DFT results

Task: estimate the DFT (r2SCAN) result for Ti$_4$SnSe$_8$ in #166.
Answer: plasma frequency 1.43 eV, rms Fermi velocity 1.94 ×10⁵ m/s, resistivity times mean free path 51.2 ×10⁻¹⁶ Ω m², lowest plasma frequency 0.66 eV, highest plasma frequency 1.69 eV and resistivity times mean free path along best axis 36.9 ×10⁻¹⁶ Ω m²